DFT results

[transition-state theory on ωB97M(2)//PBE0-D3(BJ)] gas-phase reaction SiMe3(iPr) → SiHMe3 + propene (remark: not checked against measurements): log10 k∞ (s⁻¹) at 200 °C = -29.1, log10 k∞ (s⁻¹) at 300 °C = -21.8, log10 k∞ (s⁻¹) at 400 °C = -16.6
[harmonic transition-state theory on RPBE//rev-vdW-DF2] CH₃CH₂C(O)CCCHCHCH + O → CH₃CH₂C(O)CCCHCHC + OH reaction with all species adsorbed on Mo(321): log₁₀(k1/s⁻¹), forward step, per site with θ = 1 for each adsorbed reactant, T = 200 °C = 0.5, log₁₀(k1/s⁻¹), forward step, per site with θ = 1 for each adsorbed reactant, T = 300 °C = 2.7, log₁₀(k1/s⁻¹), forward step, per site with θ = 1 for each adsorbed reactant, T = 400 °C = 4.3, log10 kb (s⁻¹ per site, unit coverages) at 300 °C = 3.3
[r2SCAN] amorphous In-Ga-Zn-O (In:Ga:Zn = 4:1:1), O atom (bonded to 1 In, 1 Ga and 1 Zn; 3.22 Å from the defect) at an O vacancy (charge +2; the missing O was bonded to 3 In and 1 Ga; nearest metals In at 2.2 Å, In at 2.4 Å, Ga at 2.6 Å, In at 2.8 Å and In at 3.8 Å) (remark: not checked against measurements; a learned potential made the glass; without the cell's charged background, about 0.2 eV higher per unit of positive charge; with the core hole its sign may differ): initial-state chemical shift of the O 1s binding energy from its mean in the defect-free film = 0.63 eV, O 1s BE shift (initial state only, same atom, defective minus pristine) = 0.33 eV
[r2SCAN] low-density a-InGaZnO₄ (ρ = 4.75 g/cm³), In atom (neighbours O at 2.11, 2.13, 2.16 and 2.31 Å; nearest metal Zn at 2.77 Å; 2.84 Å from the defect) with the most spin in its sphere at an O vacancy (charge +1; the missing O was bonded to 2 In, 1 Ga and 1 Zn; nearest metals Ga at 1.9 Å, Zn at 2.4 Å, In at 2.7 Å, In at 2.8 Å and Zn at 3.4 Å) (remark: not checked against measurements; a learned potential made the glass; this method's Ga and In couplings were 30 to 70% too small in two measured radicals; the isotropic part lacks core polarization; this form is never the stable one in HSE06): a_iso(¹¹⁵In) = 2716 MHz, smallest-magnitude eigenvalue of the In-115 hyperfine matrix = 2636 MHz, ¹¹⁵In hyperfine coupling tensor principal component (intermediate in magnitude) = 2647 MHz, ¹¹⁵In A-tensor principal value (largest by absolute value) = 2866 MHz
[LC-ωPBE-D3(BJ)/SMD//B3LYP-D4] Si-F bond cleavage in SiH₂(SiH₃)-F (cluster model of halogen-etched Si) by aqueous OH⁻, 1 M etchant, 3 more waters treated explicitly, associative channel (remark: this method missed its lab check; no saddle was found, so a constrained structure stands in for it; in ωB97M-V/SMD it lies below a neighboring minimum, so is no barrier from that side): activation free energy ΔG‡ from the isolated reactants to TS1 at 25 °C (H transfer with formation of the Si-O bond) = 33.6 kJ mol⁻¹
[PBE0-D3(BJ)//ωB97X-D3(BJ)] gas-phase dissociative ionization e⁻ + ScCl2(SMe) → ScCl(SMe)⁺ + Cl + 2 e⁻ (remark: not checked against measurements): minimum energy thermochemically required for the reaction at 0 K = 11.69 eV
[ωB97M-V//ωB97X-D3(BJ)] gaseous (SiMe2OMe)2O, name: 1,3-dimethoxytetramethyldisiloxane: O 2p contribution to the orbital from which the electron is removed in vertical ionisation = 43 %, C 2p contribution to the orbital from which the electron is removed in vertical ionisation = 39 %, H 1s contribution to the orbital from which the electron is removed in vertical ionisation = 8 %, rms radius of the hole orbital for vertical ionization = 2.2 Å
[PBE0-D3(BJ)//ωB97X-D3(BJ)] gaseous CH2=C=O, name: ketene (remark: not checked against measurements; the ion is at best metastable): first VDE of the corresponding monoanion = 1.11 eV
[HSE06 on r²SCAN+rVV10 geometries] Ti in place of Al at the 180° domain wall on (11-20) in wurtzite AlN, the armchair inversion boundary, charge +1, one defect per 107 Å² of wall (remark: not checked against measurements; uncorrected for its images' field, which can attract the wall): binding energy of the defect to the domain wall, positive for attraction = 0.083 eV, unsigned energy difference of the defect between the two domains = 0.000 eV
[B3LYP-D4/C-PCM] intermediate in the aqueous oxidation of the Si-Si bond of Si(SiH3)(PH2)(OH)-SiH3 (a cluster model of silicon with phosphorus) by HO2⁻, 3 further explicit waters, etchant at 1 mol/L, multistep oxidation; at this point: adduct: distance between the central Si and the leaving Si = 2.357 Å
[PBE0-D3(BJ)/SMD//B3LYP-D4] formation of SiF(OH)(SiH₃)₂ and SiH₄ from HF and Si(OH)(SiH₃)₃ in aqueous solution, purely implicit solvation in pure water, undissociated molecules at 1 M (remark: checked against only a few measurements; the continuum hydrates HF too weakly): Gibbs free energy of reaction at 25 °C = -108.3 kJ mol⁻¹
[PBE0-D3(BJ)//ωB97X-D3(BJ)] gaseous Ta(NtBu)(OH), name: (tert-butylimido)(hydroxo)tantalum: ΔE_elec(triplet − singlet) = 0.30 eV
[PBEsol] a 4-atom Al cluster on bare Si(100), with buckled dimers (p(2×2)), unreacted with the surface (remark: the same calculation in r2SCAN+rVV10 missed its lab check; the flat form isn't level): energy of the heaped or upright form less the flat-lying form = 1.17 eV
[r²SCAN+rVV10] AlN in the NaCl (B1) structure with 18.8% zirconium on the metal sites and compensating metal vacancies on 6.25% of them, zero stress, one Al₃₆Zr₉N₄₈ special quasirandom structure (SQS) (remark: the same calculation in HSE06 missed its lab check): calculated energy gap (counting any defect levels) = 2.08 eV
[RPBE//rev-vdW-DF2] CH2CO adsorbed on Ni-terminated δ-Ni2Si(100) (axes b < a < c) (remark: the same calculation in rev-vdW-DF2 missed its lab check): adsorption energy (negative values indicate binding) = -0.68 eV, ΔE_form with CH₄, H₂O and H₂ gases as the energy reference = 3.28 eV
[PBEsol + Landauer transport] C at the asymmetric 104° grain boundary (2 -3 5)/(-1 0 -1) in MnP-type NiSi, putative ground state, 3.16 solutes/nm² (remark: the same calculation in r2SCAN missed its lab check on pure metals' clean boundaries; the solute changed the boundary's structure; a lower structure may exist; may depend on the cell's size; may not be converged): additional specific resistance due to the solute = 0.33 fΩ m², RA product = 2.18 fΩ m², average reflection probability R for electrons incident from the (2 -3 5) grain = 55.2 %, average reflection probability R for electrons incident from the (-1 0 -1) grain = 58.6 %, Landauer conductance per unit cross-sectional area = 0.2615 ×10¹⁵ S/m²